* N replacing Si near the interface of Si3N4 on Si(001), 2.1 Å into the Si from interface 1: r²SCAN (remark: one site in one model; shallow levels aren't counted; includes a wider rearrangement of the stack) stable charge with the Fermi level at the VBM of Si 1 e, stable charge with the Fermi level at the CBM of Si -1 e
* the gas-phase oxidative addition PtCl2(CO)2 + Cl2 → PtCl4(CO)2: PBE0-D3(BJ)//ωB97X-D3(BJ) (remark: the same calculation in ωB97M-V missed its lab check on activation energies; spin-contaminated) activation enthalpy at 298 K (from separated reactants, singlet path) 198.1 kJ/mol
* hexagonal MoP [P-6m2], beryllium diffusion via vacancies, on Mo's site, paired with a vacancy of Mo: RPBE on r2SCAN geometries (remark: not checked against measurements; a structure wasn't relaxed in its final electronic state) solute-vacancy binding energy (positive if they attract) 0.27 eV
* wurtzite ZnO [P6_3mc], Ag_Zn-F_O pair, charge +1, spin 1/2, about Cs symmetry, nucleus: Zn with 4 O at 1.95 to 1.99 Å, 3.06 Å from the atom with the most spin, mean of 2 alike: DD-PBE0 on HSE06 geometries quadrupole coupling eQVzz/h of ⁶⁷Zn -8.45 MHz, net spin on the atom (in its Voronoi cell) 0.005 electrons